DFT results

Within HSE06 on r²SCAN+rVV10 geometries, a free-standing (110) film of 8 cation layers cut from monoclinic (P21/c) Hf0.5Zr0.5O2 (Hf and Zr in alternate planes, with 1 × (O added as a peroxide) on each face per 38 Å² cell) (remark: not checked against measurements; the k-mesh can miss a band edge) is found to have an ionisation energy (face with the higher vacuum level) of 7.12 eV, an ionisation energy (face with the lower vacuum level) of 7.05 eV, an electron affinity (face with the higher vacuum level) of 2.11 eV, an electron affinity (face with the lower vacuum level) of 2.03 eV and a calculated band gap (counting any surface states) of 5.02 eV.

Within one-shot HSE06 on r²SCAN+rVV10 orbitals and geometries, a free-standing ZrO2 slab (parent phase: polar orthorhombic Pca21, orientation: (001), cation layers: 2) (1 by 2 cell, polar axis c, positive face gains and negative face loses 1 O²⁻ per 53 Å² cell, face names follow the film's polarization when cut) (remark: not checked against measurements; the film left that phase as it relaxed, and what it became depends on the search; the k-mesh can miss a band edge) is found to have an ionisation energy (polarization's negative face) of 8.95 eV, an electron affinity (polarization's positive face) of 3.53 eV and an electron affinity (polarization's negative face) of 3.53 eV.